First-principles data

| Crystal | Space group | System | Method | Remark | Result |
|---|---|---|---|---|---|
| Li₂CoCl₄ | #65 | +1.6% uniaxial strain parallel to [100] | DFT (r2SCAN) | - | lowest zone-centre optic mode frequency (negative when imaginary) -256.8 cm^-1 |
| AgCuCl₂ | #166 | at a pressure of 4 GPa | PET-OMat-S (machine-learned potential) | - | mean atomic volume 18 Å³/atom |
| Si₂CN₄ | #41 | biaxial ε∥ = -1%, (001) plane | PET-OMAD-S (machine-learned potential) | - | mean atomic volume 13 Å³/atom |
| CsCl-type SiRu | - | biaxial ε∥ = -1.6%, (001) plane | AM05 | - | mean atomic volume 12 Å³/atom |
| Li₃BIn | #221 | constrained to the Sc₃BIn lattice | DFT (PBE) | - | bulk modulus B0 10 GPa |
| MgTl₂C₂ | #164 | - | PET-OMat-S (machine-learned potential) | - | bulk modulus B0 54 GPa |
| SnGeSi₂O₈ | #6 | biaxial ε∥ = -2.25%, (100) plane | DFT (r2SCAN) | - | unit cell dimension a 4.459 angstrom; unit-cell parameter b 2.799 angstrom; lattice parameter c 8.665 angstrom; ρ 5.766 g/cm^3; mean NN distance 1.822 angstrom; d_min(Sn–first shell) 1.971 angstrom |
| ScAl2BN4 | Pm | - | DFT (PBEsol) | - | calculated band-gap energy 3.1 eV |
| AlBN₂ | #187 | constrained to the FeBN₂ lattice | r2SCAN+rVV10 | - | calculated minimum direct band gap 2.692 eV |
| Al₂B₄N₃P₃ | #38 | - | PBEsol+D3(BJ) | - | calculated band-gap energy 0.3 eV |
| caesium hexafluorosilicate | #225 | - | DFT (PBE) | doubtful | lowest zone-centre optic mode frequency (negative when imaginary) 56.78 cm^-1 |
| PbSi₅C₆ | #156 | (101̄0)-plane biaxial strain: +1.6%, cell clamped out of plane | DFT (PBEsol) | - | mean NN distance 1.924 angstrom; d_min(C–first shell) 1.850 angstrom; maximum distance from C to its first-shell neighbors 1.957 angstrom |
| In₆PAs₄Sb | #146 | - | MACE-MPA-0 (machine-learned potential) | - | bulk modulus B0 51 GPa |
| Sc3TaO7 | C2221 | -2% biaxial strain in the (001) plane | revTPSS | - | harmonic average of the effective mass of holes over crystal directions 1.864 m_0 |
| Li₂MnCr₃O₈ | #186 | constrained to the Li₂MnV₃O₈ lattice | DFT (PBEsol) | - | near-Fermi-level density of states (DOS, window half-width ≈ 0.4 eV) 0.367 states/eV per atom; spin polarization near the Fermi level 98.71 %; maximum local spin moment 3.371 μ_B |
| InGaNSb | #156 | biaxial ε∥ = +1%, (0001) plane | MACE-MPA-0 (machine-learned potential) | - | mean atomic volume 23 Å³/atom |